Calculated properties

* SO6I2 (space group C2/c), sheet, 2 layers: PBE+D3(BJ) hole effective mass (harmonic mean over directions) 0.841 m₀
* Ca₂F₃Cl (space group R3m): GGA-PBE (remark: doubtful) hole effective mass (harmonic mean over directions) 2.020 m₀
* PtPdSe2Te2, sheet: GGA-PBE hole effective mass (harmonic mean over directions) 0.752 m₀
* CsRbSe₃ (space group Cmc2₁): GGA-PBEsol hole effective mass (harmonic mean over directions) 1.376 m₀, formation energy referenced to the Cmc21 phases of Rb₂Se₃ and Cs₂Se₃ 9.970 meV/atom
* Sr2ZrSnO6 (space group I4/m): LDA (remark: doubtful) hole effective mass (harmonic mean over directions) 2.381 m₀
* In₃Se₂S (space group Cm), sheet, layer number N = 1: optB88-vdW (remark: doubtful) hole effective mass (harmonic mean over directions) 3.469 m₀
* Al4As3P (space group P-43m): GGA-PBE hole effective mass (harmonic mean over directions) 0.255 m₀, modulus of rigidity (Hill average) 41.58 GPa, aggregate Young's modulus Y (VRH) 104.4 GPa, elastic modulus C11 109.2 GPa, elastic modulus C12 51.98 GPa, elastic modulus C44 53.43 GPa
* Cu3AgBr4 (space group P-43m): AM05 hole effective mass (harmonic mean over directions) 0.616 m₀, modulus of rigidity (Hill average) 4.84 GPa, aggregate Young's modulus Y (VRH) 13.99 GPa, highest Γ-point phonon frequency of the simulation cell 167.5 1/cm, formation energy referenced to the F4̄3m phases of AgBr and CuBr 9.034 meV/atom, ν (Hill average) 0.445
* ordered Cd₀.₄Hg₀.₂Zn₀.₄S (space group R3m): r²SCAN hole effective mass (harmonic mean over directions) 0.407 m₀
* defect chalcopyrite CdIn₂Se₄ (space group I4̄): r²SCAN hole effective mass (harmonic mean over directions) 0.343 m₀
* ordered Sn₀.₂₅Si₀.₅Ge₀.₂₅O₂ (space group Pm): PBE+D3(BJ) hole effective mass (harmonic mean over directions) 1.455 m₀
* ordered InSe₀.₅S₀.₅ (space group R3m), sheet, 4L: PBE+D3 hole effective mass (harmonic mean over directions) 2.469 m₀
* AlGa₅P₂As₄ (space group P1): GGA-PBEsol hole effective mass (harmonic mean over directions) 0.145 m₀, formation energy referenced to the Imm2 phases of Ga₃PAs₂ and Al₃PAs₂ 3.070 meV/atom
* Al6As2PSb3 (space group Cm): PW91 hole effective mass (harmonic mean over directions) 0.204 m₀
* Al₄SiO₈ (space group C2/m): GGA-PBEsol hole effective mass (harmonic mean over directions) 5.091 m₀, modulus of rigidity (Hill average) 109.8 GPa, aggregate Young's modulus Y (VRH) 276.7 GPa, ν (Hill average) 0.260, polycrystalline longitudinal sound velocity 9.812 km/s
* HgMgS2 (space group P3m1): PBE+D3(BJ) hole effective mass (harmonic mean over directions) 0.317 m₀